formula  system  theory  remark  barrier height ΔE‡ referenced to the adsorbed reactant state [eV]  energy of the transition state with respect to the infinitely separated reactants [eV]
OH-terminated α-cristobalite SiO2(101) with 4.9 OH nm⁻² as single silanols  reaction O-AlBr2* + NH3 → O-AlBr(NH2)* + HBr (co-reactant's ligand exchange; following O-H* + AlBr3 → O-AlBr2* + HBr; the grafted Al is bonded to one O and one OH of the surface), 1.63 nm² cell  rev-vdW-DF2//r²SCAN+rVV10  r2SCAN+rVV10 missed its lab check on barriers; a lower path may exist; the saddle covers only part of the step; the saddle may be that of another motion  1.97  0.82